Computed values

Ta2W5Mo5 (C2/m), (001) surface
functional: r2SCAN
r2SCAN-calculated energy of nondissociative adsorption of H2O: -0.79 eV

ScTi4N5 (010) surface (Immm)
functional: r2SCAN
r2SCAN-calculated energy of nondissociative adsorption of H2O: -0.63 eV

Ac5Te7 (C2/m), (001) surface
functional: r2SCAN
r2SCAN-calculated energy of nondissociative adsorption of H2O: -1.03 eV

Y2NiIn2Sn4 (Cmmm), (010) surface
functional: r2SCAN
r2SCAN-calculated energy of nondissociative adsorption of H2O: -0.87 eV

ZrGa2 (010) surface (Cmmm)
functional: r2SCAN
r2SCAN-calculated energy of nondissociative adsorption of H2O: -0.79 eV

Pt8Sb (301) surface (I4/mmm)
functional: r2SCAN
r2SCAN-calculated energy of nondissociative adsorption of H2O: -0.39 eV

Mg2FeIr5B2 (110) surface (P4/mbm)
functional: r2SCAN
r2SCAN-calculated energy of nondissociative adsorption of H2O: -0.97 eV

HfZrN2 (10-14) surface (R-3m)
functional: r2SCAN
r2SCAN-calculated energy of nondissociative adsorption of H2O: -0.70 eV

Ba3ScSb3 (11-20) surface (R3c)
functional: r2SCAN
r2SCAN-calculated energy of nondissociative adsorption of H2O: -0.95 eV

TiAl3-type Pd3In (I4/mmm), (112) surface
functional: r2SCAN
r2SCAN-calculated energy of nondissociative adsorption of H2O: -0.37 eV

YZr2N3 (P-3m1), (01-12) surface
functional: r2SCAN
r2SCAN-calculated energy of nondissociative adsorption of H2O: -0.72 eV

C15 HfW2 (311) surface (Fd-3m)
functional: r2SCAN
r2SCAN-calculated energy of nondissociative adsorption of H2O: -1.12 eV

CaCu5-type LaCu5 (10-10) surface
functional: r2SCAN
r2SCAN-calculated energy of nondissociative adsorption of H2O: -0.89 eV

Co19Si8B4 (110) surface (C2)
functional: r2SCAN
r2SCAN-calculated energy of nondissociative adsorption of H2O: -0.63 eV

SrSb2 (P21/m), (10-2) surface
functional: r2SCAN
r2SCAN-calculated energy of nondissociative adsorption of H2O: -0.99 eV

Rh3CuZn4 (100) surface (I4/mmm)
functional: r2SCAN
r2SCAN-calculated energy of nondissociative adsorption of H2O: -0.38 eV